Simulation summary

r2SCAN + spin-orbit coupling gives cesium protactinium nitride (CsPaN₂) (space group No. 166) a spin splitting of the valence band of 0.00 meV, a valence-band spin-splitting constant of 0.00 eV Å, a conduction band spin-splitting energy of 0.00 meV and a spin-splitting parameter α of the conduction band of 0.00 eV Å.
r2SCAN + spin-orbit coupling predicts that ZnGeS₃O₁₂ (space group No. 161) has a spin splitting of the valence band of 2 meV and a conduction band spin-splitting energy of 0.00 meV.